Ca2MgZn16 (R3m) was studied in r²SCAN, where its mean Bader basin volume V_Bader of Ca equals 14.0 Å3, its mean Bader basin volume V_Bader of Mg equals 6.3 Å3 and its mean Bader basin volume V_Bader of Zn equals 17.0 Å3. In3AlP4 (P-43m) was studied in r²SCAN, where its mean Bader basin volume V_Bader of In equals 21.2 Å3, its mean Bader basin volume V_Bader of Al equals 6.7 Å3 and its mean Bader basin volume V_Bader of P equals 31.0 Å3. Within r²SCAN, MgNi4Ga8 (I4/mmm) is found to have a mean Bader basin volume V_Bader of Mg of 6.3 Å3, a mean Bader basin volume V_Bader of Ni of 13.2 Å3 and a mean Bader basin volume V_Bader of Ga of 15.2 Å3. V3Rh3Pd2 (Pmmm) was studied in r²SCAN, where its mean Bader basin volume V_Bader of V equals 10.1 Å3, its mean Bader basin volume V_Bader of Rh equals 16.1 Å3 and its mean Bader basin volume V_Bader of Pd equals 16.2 Å3. CaCoGe2 (Cmcm) was studied in r²SCAN, where its mean Bader basin volume V_Bader of Ca equals 13.5 Å3, its mean Bader basin volume V_Bader of Co equals 14.6 Å3 and its mean Bader basin volume V_Bader of Ge equals 21.0 Å3. Within r²SCAN, ScWRu2 (P4/mmm) is found to have a mean Bader basin volume V_Bader of Sc of 9.6 Å3, a mean Bader basin volume V_Bader of W of 14.6 Å3 and a mean Bader basin volume V_Bader of Ru of 18.7 Å3. InGaSn6 (P4/mmm) was studied in r²SCAN, where its mean Bader basin volume V_Bader of In equals 24.9 Å3, its mean Bader basin volume V_Bader of Ga equals 21.8 Å3 and its mean Bader basin volume V_Bader of Sn equals 27.1 Å3. Within r²SCAN+U, FeInCrF6 (C2) is found to have a mean Bader basin volume V_Bader of Fe of 10.2 Å3, a mean Bader basin volume V_Bader of In of 30.8 Å3, a mean Bader basin volume V_Bader of Cr of 7.6 Å3 and a mean Bader basin volume V_Bader of F of 15.6 Å3.